[r²SCAN+U] Y2FeAlO6 (P21/c), at 600 K: frequency below which phonons contribute 50% of κL = 74 cm⁻¹, frequency below which phonons contribute 90% of κL = 245 cm⁻¹